Simulation summary

CoNi2Al4 in R-3m, (0001) surface, 6.5 Å film by r2SCAN+rVV10 → DOS near EF (about ±0.2 eV) 0.272 states/eV per atom